Simulation summary

Formula	Space group	Case	Method	Result
Ti₂Ni₂Ga	P4/mbm	(100) surface, d_slab = 10.0 Å	r2SCAN meta-GGA	mean distance to the nearest neighbour 2.452 Å; distance between the film's outermost nuclei 8.597 Å; shortest distance between two atoms 2.362 Å
Ti₃Pt₂NiSi₃	Imm2	neutral missing silicon atom (next to 2 Ni, 2 Pt and 6 Ti), 36 atoms per supercell	DFT (PBEsol)	computed gap between filled and empty levels 0.000 eV
Zr3AlC2 MAX phase	P63/mmc	Hg substituting for Al, 1 in 6	HSE06 hybrid DFT	density of states within about 0.4 eV of the Fermi level 0.248 states/eV per atom
ordered Sn₀.₂₅Ge₀.₇₅S₀.₂₅Te₀.₇₅	Pm	-	AM05	volume 27 Å³ per atom